With optB88-vdW//rev-vdW-DF2, we obtain for SiClF2 on Si-terminated Mo3Si(110) (remark: the same calculation in rev-vdW-DF2 missed its lab check) a formation energy w.r.t. HF(g) + SiH4(g) + HCl(g) + H2(g) of -4.61 eV.

With r2SCAN+rVV10, we obtain for a zb-Al0.75Sc0.25N supercell with Ca substituted at 12.5% of the cation positions and 4.17% of the N positions emptied to compensate (relaxed lattice parameters and positions (zero stress), one Al30Sc12Ca6N46 SQS, no configurational averaging) an effective CN of Al of 3.8, a mean bond length at Al sites of 1.903 Å, an effective CN of Sc of 3.9, a mean bond length at Sc sites of 2.079 Å, an effective CN of Ca of 3.3 and a mean bond length at Ca sites of 2.273 Å.

With PBEsol on HSE06 geometries, we obtain for a Zr vacancy defect in ZrSiO4 in I4_1/amd (charge -3, spin 1/2, about Cs symmetry, nucleus: Zr with 8 O at 1.97 to 2.38 Å, 2.37 Å from the atom with the most spin) (remark: this charge is never the stable one; the state is in doubt; the isotropic part lacks core polarization) a ⁹¹Zr anisotropic hyperfine coupling constant b (A∥ = a + 2b) of 0.33 MHz.

With RPBE molecular dynamics, we obtain for one impact of a neutral 25 eV Ar atom on fluorinated monoclinic HfO2(-111), with 18.3 F per nm² (incident along the normal, aimed at a point 0.1 Å from the middle of the widest gap between the top atoms, on a line that passes 1.73 Å from F 1.0 Å above the top and 1.85 Å from F 0.3 Å above the top, slab at 0 K) (remark: not checked against measurements; the slab relaxed to another structure in this functional; one trajectory, not a mean) a kinetic energy of the scattered Ar of 6.15 eV and a percentage of initial kinetic energy retained by the reflected argon of 24.6 %.

Calculations on a 5-layer stack of BN in Ab Ca Ab Bc Cb stacking (stacking order: bottom → top, anions: uppercase) with optB86b-vdW (remark: not checked against measurements) yield an in-plane lattice parameter a constrained to the monolayer value of 2.510 Å, an interlayer binding energy per unit area per interface of 25.49 meV/Å², an electrostatic potential step Δφ across the slab (vacuum above minus below) of 150.4 mV and a perpendicular 2D polarization P⊥ (positive from bottom to top) of 1.332 pC/m.

With DFT (PBEsol), we obtain for monoclinic (P21/c) HfO2 with Ca on 6.25% of the cation sites and compensating vacancies on 3.12% of the O sites (clamped to the polar phase's (111) plane at +2% biaxial strain, in its own lowest orientation, one quasi-random Hf30Ca2O62 cell) (remark: not checked against measurements) a mean strain-clamped static permittivity, electronic plus ionic of 18.7, an out-of-plane static dielectric constant (constant strain, long axis ~55° and twofold axis ~55° from the film normal, normal inside the obtuse angle) of 19.0, an average high-frequency dielectric constant ε∞ of 4.95, a minimum principal static dielectric constant (clamped, constant strain) of 15.8, an ε2^S (static, ε1^S ≤ ε2^S ≤ ε3^S, principal values) of 19.4 and a maximum principal value of the clamped static dielectric tensor (constant strain) of 20.8.

Calculations on an isolated neutral Cl–Ge atom pair (lowest electronic state found, classical scattering, repulsive part of the potential, vs. center-of-mass energy) with scalar-relativistic r2SCAN (remark: not checked against measurements) yield a momentum-transfer cross section at 100 eV of 3.52 Å², a momentum-transfer cross section at 300 eV of 2.03 Å², a momentum-transfer cross section at 1000 eV of 1.03 Å² and a momentum-transfer cross section at 3000 eV of 0.495 Å².

Calculations on gaseous tmeda (10 Pa in 100 Pa of N2, tmeda: tetramethylethylenediamine) with unimolecular rate theory on PBE0-D3(BJ) (remark: the same calculation in ωB97M-V missed its lab check on main-group rates) yield a common logarithm of the upper bound to the total one-step unimolecular thermal decomposition rate in s⁻¹ at 100 °C of -18.4, a common logarithm of the upper bound to the total one-step unimolecular thermal decomposition rate in s⁻¹ at 200 °C of -10.0, a common logarithm of the upper bound to the total one-step unimolecular thermal decomposition rate in s⁻¹ at 300 °C of -4.6, a common logarithm of the upper bound to the total one-step unimolecular thermal decomposition rate in s⁻¹ at 400 °C of -0.7 and a conservative (lower-bound) decomposition temperature, total one-step unimolecular rate of 0.01 s⁻¹ of 365 °C.

Calculations on Pb on Si's site in diamond cubic Si in Fd-3m with DD-RSH-CAM (remark: this charge state isn't settled) yield a shortest Pb–Si separation, defect charge +1 of 2.57 Å and a lead displacement from the lattice site in the +1 charge state of 0.06 Å.

With HSE06 hybrid DFT, we obtain for tetragonal (P42/nmc) HfO2 co-doped with 12.5 at.% La and 12.5 at.% Nb (cation basis) (relaxed lattice parameters and positions (zero stress), one Hf24La4Nb4O64 SQS, no configurational averaging) (remark: not checked against measurements; the tetragonal cell is distorted, and is tetragonal only on average) an average high-frequency dielectric constant ε∞ of 4.49.

Calculations on the reaction Ti(CH3)* → Ti* + CH3* on Si-terminated C54-TiSi2(111) with RPBE//rev-vdW-DF2 (remark: this method puts whole depositions too far uphill) yield a reaction energy with each species adsorbed separately of 0.26 eV.

Calculations on the aqueous cleavage of the Al-O bond of [Al(OH)3-OSi(OH)3]⁻ (a cluster model of a silicate of Al) by HCl (3 further explicit waters, etchant at 1 mol/L, its parts already together, a path on which the metal first binds the new group) with LC-ωPBE-D3(BJ)/SMD//B3LYP-D4 (remark: this method missed its lab check; the metal has fewer neighbors than in many solids, so may react far more easily than its film; the metal may hold too few waters; ωB97M-V's barriers on metals are below measured ones; forms with a further bridge, which can be much lower, were left out) yield an effective activation Gibbs energy at 25 °C (maximum rise above the lowest preceding minimum, reactants included) of 50.4 kJ mol⁻¹ and a common logarithm of the transition-state theory (TST) rate per bond per second with 1 molar pre-associated etchant at 25 °C of 4.0.

With r2SCAN meta-GGA, we obtain for an In atom (bonded to 5 O; 3.76 Å from the defect) at an O vacancy holding one H (charge -1; as H on metal; the missing O was bonded to 2 In and 1 Ga; nearest metals In at 1.4 Å, In at 2.1 Å, Ga at 2.7 Å, Ga at 3.2 Å and Zn at 3.2 Å) in low-density amorphous structure of InGaZnO4 at 5.53 grams per cubic centimetre (remark: such values missed their lab check, which had only other elements; a learned potential made the glass; it may ionize in a larger cell; metals trap two of the electrons, and in HSE06 such forms are almost never as stable as charge +1) a nuclear quadrupole interaction constant C_Q(¹¹⁵In) of -232 MHz and an EFG tensor asymmetry of 0.65.

Calculations on WCl6 adsorbed on bare cubic TaN(100), distorted (coverage 0.65 per nm², intact) with vdW-DF2 (remark: the thin slab distorts; the surface is metastable, as it has a lower form; at best metastable, as a reacted form is lower in r2SCAN+rVV10) yield a shortest Cl-Ta bond length between adsorbate and surface of 2.54 Å.

Calculations on gallium arsenide (GaAs) in F-43m (relaxed [111] tensile loading at a fixed hydrostatic pressure of −2 GPa, stress and strain measured from equilibrium at that pressure) with r2SCAN meta-GGA yield a volume change at 13.8% tensile strain of 11.5 %, a volume change at 15% tensile strain of 12.7 % and a volume change at 17.5% tensile strain of 15.3 %.

Calculations on the elementary step CH3O* → HCHO* + H* at the Al/Sc-terminated (111) surface of Al3Sc with rev-vdW-DF2 (remark: this method missed its lab check) yield an activation energy (Ea) relative to the adsorbed reactant state of 1.27 eV.

With LAK on r2SCAN geometries, we obtain for an H atom (of a hydroxyl; nearest O at 0.970 and 2.40 Å; its O has In at 2.18 Å (which has 6 O), In at 2.18 Å (5 O), In at 2.57 Å (6 O)) at interstitial H (charge +1; as a hydroxyl; nearest metals In at 2.6 Å, In at 2.6 Å, In at 2.8 Å, In at 2.8 Å and In at 3.5 Å) in amorphous In2O3 (remark: such values missed their lab check, which had only other elements; a learned potential made the glass) a ²H quadrupolar coupling constant (C_Q) of 0.293 MHz and an EFG tensor asymmetry of 0.05.

With optB88-vdW//rev-vdW-DF2, we obtain for the reaction Mo(C6H6)* + O* → Mo* + cyclo[CH(O)CHCHCHCHCH]* on Mo(321) (remark: the same calculation in rev-vdW-DF2 missed its lab check; the barrier may be far too high, as the path may not begin at the reactant's lowest pose; only an estimate, as no saddle converged) a barrier height from the separately adsorbed reactants of 2.39 eV.

Calculations on Co on W's site in WC in P-6m2 with r2SCAN meta-GGA (remark: not checked against measurements) yield a solution energy of Co relative to bulk Co and bulk W of 3.02 eV.

Calculations on the reaction CBr4(g) → CBr3* + Br* (dissociative adsorption; CBr3 goes to the P atom and Br to the In atom) at two top atoms that surface each other across a trough (bare In and bare P) on clean InP(110) (1.47 nm² cell) with r2SCAN+rVV10 (remark: this method missed its lab check on barriers; other bonds change too) yield a reverse activation energy of 1.89 eV.

With HSE06 hybrid DFT, we obtain for interstitial H near the interface of SiO2 on 4H-SiC(1-100) (1.8 Å into the amorphous SiO2 from interface 1, bonded to 1 O at charge +1, bonded to 1 O at charge -1) (remark: one site in one model; the H stays a proton, with its electrons on the stack's own atoms) an integrated spin density in charge state -1 of 0.00 μB, a shortest bond distance from the H atom, to a neighbouring O, charge state -1 of 1 Å and an IAO partial charge on H (charge state -1) of 0.36 e.

Calculations on an adsorbed Pt monomer on clean W2N(001) in the tetragonal β-Mo2N-type phase with rev-vdW-DF2 (remark: the surface is metastable, as it has a lower form) yield a shortest distance to an W atom at the most stable adsorption site of 2.70 Å, a height above the topmost atom of the clean surface at the most stable adsorption site of 1.50 Å, an atoms-in-molecules (AIM) charge at the lowest-energy site of -0.77 e and a Hirshfeld spin moment (absolute value) of the adsorbed atom at its global-minimum adsorption site of 0.00 μB.

With r2SCAN on r2SCAN+rVV10 geometries, we obtain for an N atom (in N2; bonded to N, and to Ir of the surface) of reacted N2O (split into N2 (on Ir) and O (on Ir)) on (2×2) phase of fcc-site O on Ir(111) at 1/4 ML coverage (adsorbed at a surface density of 0.98 × 10¹⁴ per cm²) (remark: other products may be lower) a ground-state Bader charge of N of -0.50 e, a q_Bader(N) with the core hole (hole charge included) of -0.78 e and an extra electrons in the adsorbate's Bader volumes with the core hole relative to the ground state (overestimate of charge transfer) of 0.92.

With HSE06 hybrid DFT, we obtain for a single Cl-for-O substitution in an amorphous oxide with cation composition In:Ga:Zn = 2:1:2 (O position, pre-defect bond distances (Å): 1.94 (Ga), 1.98 (Zn), 1.99 (Zn), 2.22 (In)) (remark: a learned potential made the glass; not checked against measurements; one site in one model; in a larger cell the conduction band may take its electrons; includes a lasting rearrangement of the glass) a transition level (+1/−1) below Ec of -0.85 eV.

With r2SCAN+rVV10, we obtain for one Al atom on free-standing pristine monolayer 1H-MoS2, at 2% biaxial tension (transition state for permeation through the layer) a d⊥ from the sheet mid-plane of 0.95 Å, a net Bader charge of Al of 2.30 e, a local magnetic moment on the Al atom from Hirshfeld partitioning of 0.05 μB, a total magnetization of 1 μB, a r_min(Al–S) of 2.10 Å and a r_min(Al–Mo) of 2.44 Å.

Calculations on thiophene adsorbed on clean W(110) (1.13 nm² periodic slab model) with transition-state theory on optB88-vdW//r2SCAN+rVV10 (remark: not checked against measurements) yield an Arrhenius activation energy Ea,des for desorption of the intact molecule, T = 250 °C of 2.51 eV, a common logarithm of k_des in s⁻¹ for the molecularly adsorbed species leaving intact at 150 °C of -11.7, a common logarithm of k_des in s⁻¹ for the molecularly adsorbed species leaving intact at 250 °C of -6.0, a common logarithm of k_des in s⁻¹ for the molecularly adsorbed species leaving intact at 350 °C of -2.1 and a common logarithm of k_des in s⁻¹ for the molecularly adsorbed species leaving intact at 450 °C of 0.6.

Calculations on a Ru substitutional on Ga in wurtzite GaN in P6_3mc (net magnetization 1 μB (q = 0), 2 μB (q = -1), metastable geometry for q = -1) with r2SCAN meta-GGA (remark: one charge would lose its carrier to a band; this method missed its lab check) yield an acceptor level (0/−1) above Ev of 2.59 eV and an acceptor level (0/−1) below Ec of -0.22 eV.

Calculations on a Cl atom (bonded to Ti) of intact adsorbed TiCl4 on clean α-Al2O3(0001) surface (adsorbed at a surface density of 0.73 × 10¹⁴ per cm²) with r2SCAN ΔSCF on r2SCAN+rVV10 geometries (remark: its lab check passed, but had no case like this; partly dissociated, with a bond stretched by over 18%) yield a Cl 2p3/2 core-level binding energy (CLBE, from the surface's pre-adsorption vacuum level, aligned to one measured peak) of 203.36 eV.

Calculations on Ru on C's site in C in Fd-3m (in its lowest form at each charge) with DD-r2SCAN yield a relaxation volume in charge state 0 of 12.1 Å^3, a strain derivative of the formation energy in charge state 0 under tensile biaxial strain in the (001) plane of -634 meV/% and a slope of defect formation energy vs. axial tensile strain, uniaxial stress in the [110] direction, q = 0 of -314 meV/%.

Calculations on wurtzite Al0.75Sc0.25N with Zn on 8.33% of the cation sites and Ti on 8.33% of the cation sites (stress-free, one quasi-random Al28Sc12Ti4Zn4N48 cell) with DFT-LDA (remark: not checked against measurements) yield an a of 3.237 Å and a c-axis lattice constant of 4.930 Å.

With r2SCAN+rVV10, we obtain for the reaction SiH2Cl2(g) + H* → SiHCl2* + H2(g) (exchange with a surface group; the two bonds swap partners) at a surface Ge atom on H-covered Ge(001)-2×1 (2.56 nm² cell) (remark: not checked against measurements; a lower path may exist) a barrier height referenced to the adsorbed state of 2.12 eV, a TS energy vs. separated reactants of 1.85 eV, a ΔE‡_rev (adsorbed products) of 2.35 eV and a ΔE‡_overall, largest rise from any state to a subsequent one, desorption step included of 2.12 eV.

With r2SCAN ΔSCF on r2SCAN+rVV10 geometries, we obtain for a surface Ga atom (bonded to 3 O, and to O of the adsorbate; 0.1 Å below the adsorbate-free surface's top heavy atom) beside the adsorbed product of the step MoO2Cl2 → MoO2Cl* + Cl* on bare β-Ga2O3(010) (coverage 0.73 per nm²) (remark: its lab check passed, but had no case like this; the surface is metastable, as it has a lower form; its calibration, in a metal, may not carry over; the product may have lower forms) a Ga 2p3/2 core-level binding energy (CLBE, from the surface's pre-adsorption vacuum level, aligned to one measured peak) of 1122.96 eV.